{"compound": "Hf2MoGa", "space_group": "P4/mmm", "method": "r2SCAN", "ε2^inter(3 eV)": 21, "ε2^inter(5 eV)": 10}
{"compound": "tetragonal Sn5PSe4", "space_group": "I4/mmm", "method": "r2SCAN+rVV10", "ε2^inter(3 eV)": 18, "ε2^inter(5 eV)": 4.4}